[LC-ωPBE-D3(BJ)/SMD//B3LYP-D4] aqueous reaction H3PO4 + Ti(OH)3(OTiF(OH)2) → TiF(OH)2(OP(O)(OH)2) + Ti(OH)4, 1 mol dm⁻³ in pure water, undissociated forms, no explicit solvent (remark: checked against only a few measurements): Gibbs energy of reaction at 25 °C = -0.2 kJ/mol
[r²SCAN] amorphous InGaZnO_x (In/Ga/Zn molar ratio 2/1/1), O atom (bonded to 1 In, 2 Ga and 1 Zn; 3.44 Å from the defect) at an O vacancy holding one H (charge -1; as H on metal; the missing O was bonded to 1 Ga and 2 Zn; nearest metals Zn at 1.6 Å, Ga at 1.6 Å, Zn at 2.2 Å, Zn at 2.6 Å and In at 3.3 Å) (remark: such values missed their lab check; a learned potential made the glass; the structure isn't a minimum in HSE06; it may ionize in a larger cell; metals trap two of the electrons, and in HSE06 such forms are almost never as stable as charge +1; the sign means little, as η is near 1): quadrupole coupling C_Q of ¹⁷O = 3.73 MHz, field-gradient asymmetry η = 0.93
[PBE0-D3(BJ)] gas-phase reaction AlCl2(Me-amd) → AlCl2 + Me-amd, Me-amd: N,N'-dimethylacetamidinato (remark: not checked against measurements): bond dissociation enthalpy at 298 K = 498.4 kJ/mol, reaction entropy at 298 K and 1 bar = 186 J/(mol K)
[PBEsol + defect scattering theory] ZrSi2 (space group Cmcm), Cl-on-Si substitution (Cl_Si), Si site, Wyckoff 4c, nearest neighbor Si, dNN = 2.60 Å (remark: not checked against measurements): residual resistivity in the dilute limit (averaged over directions) = 45.7 μΩ cm per at.%
[transition-state theory on r2SCAN+rVV10] amorphous HfO2 with 6.7 OH per nm², reaction C2H5S* → C2H4 + S* + H* at a full inhibitor layer of ethanethiol (bound by EtSH + OH* → C2H5S* + H2O; 3.3 per nm²), 1.19 nm² cell (remark: this method missed its lab check on layers' densities and losses; one patch of a glass that a learned potential made; the reference surface relaxed to a lower form; with estimated vibrations): log10 of the net rate per site in s⁻¹, ignoring competing reactions (150 °C) = -10.4, log10 of the net rate per site in s⁻¹, ignoring competing reactions (250 °C) = -6.0, log10 of the net rate per site in s⁻¹, ignoring competing reactions (350 °C) = -3.1, log10 of the net rate per site in s⁻¹, ignoring competing reactions (450 °C) = -0.9
[PBEsol at r2SCAN's lattice] alpha-quartz SiO2 (space group P3221), vacancy of Si next to interstitial H, charge +1, C1 symmetry (remark: further local modes may be missing; may depend on the cell's size and k-points): bond length H-O (at the defect) = 0.976 Å, distance H···O (to the nearest acceptor that the defect's H faces) = 1.968 Å, bond length O-O (at the defect) = 1.213 Å
[r²SCAN] AlN (space group P63mc), Cd on Al's site at the inversion domain boundary of the type IDB* on (10-10), charge -1 (remark: not checked against measurements): segregation energy (on the site nearest the fault plane, negative if bound) = -0.008 eV, segregation energy (on the lowest site near the fault, negative if bound) = -0.047 eV
[ωB97M-V/C-PCM//B3LYP-D4] Si-Si bond oxidation step with HO2⁻(aq) for SiH2-Si on a (100)-like edge of a ten-atom cage cluster cut from bulk Si and terminated with H, 1 M etchant, +3 explicit H2O, multi-step oxidation (remark: this method missed its lab check): Gibbs energy of the reactant complex relative to the separated reactants (25 °C) = 25.2 kJ/mol, Gibbs energy of the first transition state relative to the separated reactants (Si-O forms, 25 °C) = 31.0 kJ/mol, Gibbs energy of the intermediate relative to the separated reactants (adduct, 25 °C) = 6.9 kJ/mol, Gibbs energy of the second transition state relative to the separated reactants (Si-O forms, Si-Si breaks and O-O breaks, 25 °C) = 39.0 kJ/mol, Gibbs energy of the product complex relative to the separated reactants (25 °C) = -463.9 kJ/mol